{"compound": "Rb3NaAu2Bi2", "space_group": "Pm, no. 6", "method": "r²SCAN+rVV10", "electron mass (along b) [m_e]": 0.19, "electron mass (at 15° from the normal to the ab plane) [m_e]": 0.38, "electron mass (at 15° from a) [m_e]": 0.55}
{"compound": "Pd3InAl2", "space_group": "P4/mmm", "method": "r2SCAN meta-GGA", "shear modulus [GPa]": 52.7, "Young's modulus [GPa]": 142, "Poisson ratio": 0.34, "density [g/cm³]": 8.83, "hydrostatic bulk modulus [GPa]": 152, "universal anisotropy index": 0.61}
{"compound": "YScZn4", "space_group": "P6/mmm, no. 191", "method": "r2SCAN meta-GGA", "field gradient Vzz (Zn) [×10²¹ V/m²]": 6.15, "field gradient's asymmetry (Zn)": 0.00, "quadrupole coupling size (Zn) [MHz]": 18.1, "highest NQR line (Zn) [MHz]": 5.44}
{"compound": "Y5Co2In4", "space_group": "Pbam, no. 55", "method": "r2SCAN meta-GGA", "states at the Fermi level [per eV per atom]": 0.52}
{"compound": "MgCrN2", "space_group": "P63/mmc, no. 194", "method": "HSE06 hybrid DFT", "calculated band gap [eV]": 1.4}
{"compound": "TiO2", "space_group": "P3121", "method": "r²SCAN with spin–orbit coupling", "valence spin splitting [meV]": 0.00, "conduction spin splitting [meV]": 0.00}
{"compound": "Pd3GaSb", "space_group": "P21/m, no. 11", "method": "r2SCAN meta-GGA", "volume [Å³/atom]": 18}
{"compound": "KNpF6", "space_group": "P-31c", "method": "HSE06 hybrid DFT", "calculated least direct gap [eV]": 3.57}
{"compound": "Mg2HfNi9", "space_group": "R-3m, no. 166", "method": "r2SCAN meta-GGA", "states at the Fermi level per eV per atom of its element (Hf 5d)": 0.54, "states at the Fermi level per eV per atom of its element (Ni 3d)": 0.76}
{"compound": "MnRh2", "space_group": "Pnma, no. 62", "method": "r2SCAN meta-GGA", "field gradient Vzz (Mn) [×10²¹ V/m²]": 0.69, "field gradient's asymmetry (Mn)": 0.94, "quadrupole coupling size (Mn) [MHz]": 5.47, "highest NQR line (Mn) [MHz]": 1.46}
{"compound": "ZnSe2O5", "space_group": "C2/c, no. 15", "method": "r2SCAN meta-GGA", "electrons per atom (filled shells, Zn 3d)": 10, "band centre from the valence band top (filled shells, Zn 3d) [eV]": -4.26, "electrons per atom (filled shells, Se 4p)": 2.0, "band centre from the valence band top (filled shells, Se 4p) [eV]": -4.96, "electrons per atom (filled shells, O 2p)": 4.8, "band centre from the valence band top (filled shells, O 2p) [eV]": -2.98}
{"compound": "KLi2CeI6", "space_group": "R3, no. 146", "method": "r²SCAN+U", "electron density of states mass [m_e]": 35, "effective density of conduction states at 300 K [per cm³]": 5.2e+21, "distance to the next conduction band of its spin [eV]": 0.00, "distance to the conduction bottom of the other spin [eV]": 0.88, "hole density of states mass [m_e]": 20, "effective density of valence states at 300 K [per cm³]": 2.3e+21}
{"compound": "HfVGa", "space_group": "Imma, no. 74", "method": "r2SCAN meta-GGA", "electrons per atom (filled shells, Ga 4p)": 2.6, "band centre from the Fermi level (filled shells, Ga 4p) [eV]": -3.09}
{"compound": "La6CBi3", "space_group": "P21/c", "method": "r²SCAN+rVV10", "calculated band gap with spin-orbit coupling [eV]": 0.00}
{"compound": "Sr8Rh5", "space_group": "Pm-3m, no. 221", "method": "r2SCAN meta-GGA", "absorption of a small sphere in water (400 to 700 nm) [μm²/μm³]": 28, "absorption of a small sphere in water (700 to 1350 nm) [μm²/μm³]": 6.6}
{"compound": "Rh3In2Sb", "space_group": "Cmcm, no. 63", "method": "HSE06 hybrid DFT", "calculated band gap [eV]": 0.0}